the surface dissociation step CH<sub>3</sub>C(CH)CH* + * → CH<sub>3</sub>C(C)CH* + H* on Al/Sc-terminated Al<sub>3</sub>Sc(111) was studied in harmonic transition-state theory on r2SCAN+rVV10//rev-vdW-DF2 (remark: the same calculation in rev-vdW-DF2 missed its lab check on barriers), where its log10 of the forward rate constant in s⁻¹ (200 °C) equals -1.7, its log10 of the forward rate constant in s⁻¹ (300 °C) equals 1.0, its log10 of the forward rate constant in s⁻¹ (400 °C) equals 2.8 and its log10 of the backward rate constant in s⁻¹ (300 °C, per site at unit coverages) equals 4.1.

Within PBEsol, F on N's site in wurtzite GaN (P63mc) (neutral, F relaxed off the site, like an interstitial beside a vacancy) is found to have an on-site force constant of F (softest direction) of 3.0 eV/Å², an on-site force constant of F (intermediate direction) of 6.3 eV/Å² and an on-site force constant of F (stiffest direction) of 12.0 eV/Å².